r²SCAN predicts that Ca2Cr2Si2C (space group #139) has a density of 3.46 g/cm³, a cohesive energy of 4.33 eV/atom and a states at Fermi level of 0.41 per eV per atom.
PBE predicts that NdCo2Ge2 (space group #139) has a density of 8.12 g/cm³, an energy above competing phases of -58 meV/atom and a states at Fermi level of 0.69 per eV per atom.
PBE gives Sc5NiSi2 (space group #63) a density of 3.63 g/cm³, an energy above competing phases of 38 meV/atom, a cohesive energy of 4.92 eV/atom and a states at Fermi level of 0.64 per eV per atom.
PBE gives Ca2Pb (space group #62) a density of 4.80 g/cm³, an energy above competing phases of -78 meV/atom, a cohesive energy of 2.81 eV/atom and a states at Fermi level of 0.04 per eV per atom.
r2SCAN+rVV10 gives Cs2LiCo(CN)6 (space group #225) (NSP calculation) a density of 2.90 g/cm³ and a cohesive energy of 5.47 eV/atom.
PBE predicts that ordered GeTe0.5S0.5 (space group #8) has a density of 5.10 g/cm³ and a cohesive energy of 3.37 eV/atom.
r2SCAN+U gives Ni9O8F2 (space group C2/m) a density of 6.29 g/cm³ and an energy above competing phases of 40 meV/atom.
r²SCAN gives cubic FeGe a density of 8.10 g/cm³, an energy above competing phases of 164 meV/atom, a cohesive energy of 4.16 eV/atom and a states at Fermi level of 0.30 per eV per atom.